According to HISS, extra O atom at an interstitial site near the amorphous Al₂O₃/amorphous SiO₂ interface (0.7 Å into the amorphous SiO2 from interface 2, bonded to 1 Al + 1 Si at charge +1, bonded to 1 Al + 1 Si at charge -2, Fermi level at the VBM of amorphous Al2O3, against O2 molecules) (remark: one site in one model; the defect moves or rebonds away from this site; its depth differs with its charge; not checked against measurements) has a ΔH_f (q = -1) of 3.87 eV and a ΔH_f (q = -2) of 6.54 eV. According to r2SCAN+rVV10//rev-vdW-DF2, SiH₃SiHSiH₃/C54-TiSi₂(111) (Si termination, CH₃CH(CH₃)O precoverage 4.4 nm⁻²) (1.36 nm² cell) (remark: the same calculation in rev-vdW-DF2 missed its lab check on clean surfaces; the surface itself rearranges; an adsorbed state may be short-lived; the layer has a lower arrangement that the search missed; the search may have missed a lower arrangement of the layer) has a formation energy (reference species: SiH₄(g), H₂(g)) of 1.15 eV and an E_ads − E_ads(clean surface), positive if weaker of 1.82 eV. According to DFT-r2SCAN, an O vacancy near the interface of SiO2 on Si(110) (2.6 Å into the amorphous SiO2 from interface 2, at a site bonded to 2 Si, Fermi level at the VBM of Si, against O2 molecules) (remark: one site in one model; its rebonding leaves an atom further out short of a bond; not checked against measurements) has a ΔH_f (q = +2) of 6.40 eV. At the DFT-r2SCAN level, interstitial O near the interface of SiO2 on 4H-SiC(11-20) (0.6 Å into the amorphous SiO2 from interface 1, bonded to 2 Si at charge +2, bonded to 2 Si at charge -2, Fermi level at the VBM of 4H-SiC, against O2 molecules) (remark: one site in one model; the defect moves or rebonds away from this site; not checked against measurements) shows a ΔH_f (q = +2) of -2.86 eV, a ΔH_f (q = +1) of -2.09 eV and a ΔH_f (q = 0) of -1.64 eV. At the HISS level, Cl-doped amorphous Ga-Zn-O (one Cl_O, Ga:Zn = 1:5) (at an O site originally bonded to Ga at 1.80 Å, Ga at 1.82 Å, Zn at 1.96 Å, Fermi level at the conduction band minimum, against ½Cl2 and ½O2) (remark: a learned potential made the glass; not checked against measurements; one site in one model; includes a lasting rearrangement of the glass) shows a charged-state formation energy (q = +1) of 2.44 eV. According to HISS, N substituting for O near the SiO₂/Al₀.₂₅Ga₀.₇₅N interfaces on both polar faces (1.2 Å into the amorphous SiO2 from interface 2, the N face, (000-1), of Al0.25Ga0.75N against SiO2, at a site bonded to 2 Si, Fermi level at the VBM of Al0.25Ga0.75N, against N2 molecules and O2 molecules) (remark: one site in one model; not checked against measurements) has a ΔH_f (q = 0) of 4.23 eV and a ΔH_f (q = -1) of 6.46 eV. According to rev-vdW-DF2, CH₂(ads) on CH₃-precovered Rh(211) with a CH₃ areal density of 7.5 × 10^14 cm⁻² (1.07 nm² cell) (remark: this method missed its lab check on clean surfaces; an adsorbed state may be short-lived) has a formation energy (reference species: CH₄(g), H₂(g)) of 1.26 eV and an E_ads − E_ads(clean surface), positive if weaker of 0.74 eV. According to r2SCAN+rVV10//rev-vdW-DF2, H adatom on Ru(0001) at an hfac precoverage of 1.3×10¹⁴ cm⁻² (1.59 nm² cell, hfac: hexafluoroacetylacetonate) (remark: the same calculation in rev-vdW-DF2 missed its lab check on clean surfaces) has a H₂(g)-referenced formation energy of -0.72 eV. According to HISS, interstitial oxygen near the interface between GeO₂ and Ge(001) (7.6 Å into the Ge from interface 1, bonded to 2 Ge at charge 0, Fermi level at the VBM of Ge, against O2 molecules) (remark: one site in one model; not converged with the cell's size; not checked against measurements) has a ΔH_f (q = 0) of -1.49 eV. At the DFT-r2SCAN level, Zn replacing Si near the interface of an amorphous SiO₂ layer on amorphous InGaZnO₄ (1.0 Å into the amorphous SiO2 from interface 1, at a site bonded to 4 O, Fermi level at the VBM of amorphous InGaZnO4, against hcp Zn and Si) (remark: one site in one model; not checked against measurements) shows a ΔH_f (q = -1) of 8.83 eV. According to r2SCAN+rVV10//rev-vdW-DF2, Al(CH₃)₂ adsorbed on the mixed aluminum/cobalt-terminated (110) face of CoAl already covered with 3.3 PF₃ species per square nanometer (0.91 nm² cell) (remark: the same calculation in rev-vdW-DF2 missed its lab check on clean surfaces; an adsorbed state may be short-lived; the slab's lower magnetic state isn't used) has an energy of formation from Al(s), CH₄(g) and H₂(g) of -0.15 eV and an E_ads − E_ads(clean surface), positive if weaker of -0.12 eV. At the DFT-r2SCAN level, extra O atom at an interstitial site near the amorphous ZrO₂/amorphous Al₂O₃ interface (4.9 Å into the amorphous Al2O3 from interface 1, bonded to 2 Al + 1 O at charge +2, bonded to 4 Al at charge -2, Fermi level at the VBM of amorphous ZrO2, against O2 molecules) (remark: one site in one model; not checked against measurements) shows a ΔH_f (q = +1) of 0.79 eV and a ΔH_f (q = 0) of 0.92 eV. According to HISS, extra O atom at an interstitial site near the amorphous HfO₂/amorphous InGaZn₄O₇ interface (0.3 Å into the amorphous HfO2 from interface 2, bonded to 1 O at charge +2, bonded to 1 Hf + 1 In + 1 Zn at charge -2, Fermi level at the VBM of amorphous InGaZn4O7, against O2 molecules) (remark: one site in one model; includes a wider rearrangement of the stack; not converged with the cell's size; its depth differs with its charge; not checked against measurements) has a ΔH_f (q = +2) of -2.37 eV. At the DFT-HSE06 level, N-doped amorphous In-Zn-O (one N_O, In:Zn = 1:2) (at an O site originally bonded to Zn at 2.00 Å, In at 2.08 Å, Zn at 2.09 Å, In at 2.09 Å, Fermi level at the conduction band minimum, against ½N2 and ½O2) (remark: a learned potential made the glass; not checked against measurements, and a related check on crystals missed; one site in one model; may include the glass's own relaxation; a lower form of another sort isn't counted) shows a charged-state formation energy (q = -1) of 4.04 eV. According to RPBE//rev-vdW-DF2, Al(CH3)2 adsorbed on Al/Rh-terminated RhAl(110) precovered with 3.0 PF3 per nm² (1.01 nm² cell) (remark: the same calculation in rev-vdW-DF2 missed its lab check on clean surfaces) has an energy of formation from Al(s), CH₄(g) and H₂(g) of 0.83 eV and an E_ads − E_ads(clean surface), positive if weaker of 0.21 eV. At the DFT-r2SCAN level, Si on Hf's site near the interface of monoclinic HfO2(001) on amorphous SiO2 (5.8 Å into the monoclinic HfO2 from interface 1, at a site bonded to 7 O, Fermi level at the VBM of monoclinic HfO2, against Si and hcp Hf) (remark: one site in one model; not checked against measurements) shows a ΔH_f (q = 0) of 4.69 eV, a ΔH_f (q = -1) of 8.77 eV and a ΔH_f (q = -2) of 13.06 eV. At the HSE06+D3(BJ) level, H at an interstitial site near the interface between the WSe₂ monolayer and its amorphous Al₂O₃ overlayer (0.4 Å into the monolayer WSe2 from interface 2, bonded to 1 O at charge +1, bonded to 1 Al at charge -1, Fermi level at the VBM of monolayer WSe2, against H2 molecules) (remark: one site in one model; includes a wider rearrangement of the stack; not converged with the cell's size; not checked against measurements) shows a ΔH_f (q = -1) of 1.91 eV. At the DFT-HSE06 level, interstitial H near the interface of HfSiO4 on Si(001) (0.1 Å into the Si from interface 1, the upper (001) face of Si against HfSiO4, bonded to 1 O at charge +1, bonded to 1 Si at charge -1, Fermi level at the VBM of Si, against H2 molecules) (remark: one site in one model; includes a wider rearrangement of the stack; not converged with the cell's size; not checked against measurements) shows a ΔH_f (q = +1) of -0.56 eV. According to DFT-HSE06, a Ge vacancy near the SiO₂/Si₀.₇₅Ge₀.₂₅(001) interface (Si₀.₇₅Ge₀.₂₅ strained to Si) (4.7 Å into the Si0.75Ge0.25 from interface 2, at a site bonded to 1 Ge + 3 Si, Fermi level at the VBM of Si0.75Ge0.25, against Ge) (remark: one site in one model; a nearby site is lower; a lower state of another sort isn't counted; not checked against measurements) has a ΔH_f (q = 0) of 3.65 eV. According to rev-vdW-DF2, SiH₃ adsorbed on silicon-terminated PtSi(011) (lattice axes b < a < c) with a precoverage of 5.1 F per nm² (1.58 nm² cell) (remark: this method missed its lab check on clean surfaces) has a formation energy (reference species: SiH₄(g), H₂(g)) of -0.39 eV and an E_ads − E_ads(clean surface), positive if weaker of 0.51 eV. At the optB88-vdW//rev-vdW-DF2 level, SiHI₂ on F-precovered (12.3 F/nm²) Ru/Si-terminated CsCl-type RuSi(110) (0.97 nm² cell) (remark: the same calculation in rev-vdW-DF2 missed its lab check on clean surfaces; the surface itself rearranges; the layer rearranges into a lower form than its reference; the layer has a lower arrangement that the search missed; may include a further rebuilding of the surface) shows an E_f [HI(g)/SiH₄(g)/H₂(g) reference] of -2.51 eV. According to HSE06+D3(BJ), a tungsten vacancy close to the a-HfO₂/ML-WS₂ interface (3.1 Å into the monolayer WS2 from interface 2, at a site bonded to 6 S, Fermi level at the VBM of monolayer WS2, against bcc W) (remark: one site in one model; the carrier is trapped on other atoms nearby; a hybrid's energy for a metal is a doubtful reference; not checked against measurements) has a ΔH_f (q = -1) of 8.34 eV, a ΔH_f (q = -2) of 9.61 eV and a ΔH_f (q = -3) of 11.41 eV. According to DFT-HSE06, an O vacancy near the interface of monoclinic-phase ZrO₂(001) on an amorphous SiO₂ layer (3.5 Å into the monoclinic ZrO2 from interface 2, at a site bonded to 3 Zr, Fermi level at the VBM of monoclinic ZrO2, against O2 molecules) (remark: one site in one model; a nearby site is lower; a lower state of another sort isn't counted; not checked against measurements) has a ΔH_f (q = +1) of 2.15 eV. According to RPBE//rev-vdW-DF2, Ni(Me-amd) adsorbed on Al-terminated Ni2Al3(10-11) (Me-amd: N,N'-dimethylacetamidinate) (remark: the same calculation in rev-vdW-DF2 missed its lab check) has a formation energy w.r.t. Ni(s) + CH₄(g) + NH₃(g) + H₂(g) of 3.79 eV.